DFT results

* K3La2PuS6 (space group #12): r2SCAN+rVV10 average Bader volume of K 21.3 Å3, average Bader volume of La 21.4 Å3, average Bader volume of Pu 21.0 Å3, average Bader volume of S 34.8 Å3
* BaSb2Zn2 (space group #62): r2SCAN+rVV10 ΔE_hull 0.0 meV atom⁻¹, cohesive energy 2.90 eV per atom, ρ_calc 6.21 g/cm³, formation energy per atom including spin-orbit coupling -0.667 eV per atom
* In5MgPt (space group #123): DFT-r2SCAN platinum 5d density of states at the Fermi energy per eV per platinum atom 0.23, indium 5s density of states at the Fermi energy per eV per indium atom 0.14, indium 5p density of states at the Fermi energy per eV per indium atom 0.30
* In7Pt2Y (space group #139): DFT-r2SCAN DOS at the Fermi level (SOC included) 0.30 per eV per atom